Simulation summary

We ran DFT (PBEsol) on In2CuAsS2 (100) [I-4m2] (d_slab = 8.1 Å) and found that its E_surf is 0.48 J m-2.
We ran HSE06 hybrid DFT on a nanosheet of Ga5InTeSe5 and found that its calculated largest eigenvalue gap in the neighborhood of the Fermi level is 2.572 eV and its calculated HOMO-LUMO gap is 2.572 eV.
We ran PET-OMat-S (machine-learned potential) on AgCdCa2 [P4/mmm] and found that its ΔE_mix vs. Pm-3m CaAg and Pm-3m CaCd is 14.86 meV atom⁻¹.
We ran r2SCAN meta-GGA on In substituting for Ir (13-fold site) in Ir3Si [I4/mcm] (1 in 24) and found that its substitutional energy is 1.20 eV.
When Hg2Sn4SeS2Te3 [Pm] is calculated with mBJ (remark: doubtful), the directionally averaged hole effective mass (harmonic mean) is 0.430 mₑ.
When a neutral hydrogen self-interstitial (H_i) in beta-CaB2H8 [P42/m] (44-atom cell, chemical potentials of the pure elements) is calculated with r2SCAN meta-GGA (remark: doubtful: it includes the strain energy of another functional's geometry), the formation enthalpy is 3.06 eV.
When MoNb2Ti (110) [Fm-3m] (d_slab = 9.1 Å) is calculated with HISS, the mean density of states in a window of roughly ±0.2 eV centred on EF is 1.020 states/eV per atom.
We ran optB88-vdW on MoW2Nb3 (110) [P4mm] (d_slab = 9.0 Å) and found that its work function φ is 4.21 eV.
We ran DFT-LDA on the (100) surface of Au3InSb2 [I4/mmm] (4.0 Å film) (remark: doubtful) and found that its mean density of states in a window of roughly ±0.2 eV centred on EF is 0.535 states/eV per atom.
When a neutral Mg interstitial in MgSn2O3 [Pmmn] (24-atom cell, from the pure elements) is calculated with rVV10, the formation enthalpy is -0.79 eV.
When the (10-10) surface of Cd3S2Se [P63mc] (10.9 Å film) is calculated with Stillinger-Weber (force field), the E_surf is 0.74 J m-2.
We ran vdW-DF on a (100)-oriented film of AuTi (≈14 Å thick, Au → Pt substitution at the outermost Au sites) and found that its mean density of states in a window of roughly ±0.2 eV centred on EF is 1.330 states/eV per atom, its near-EF spin polarization is 1.44 % and its maximum site-projected spin moment is 0.616 μ_B.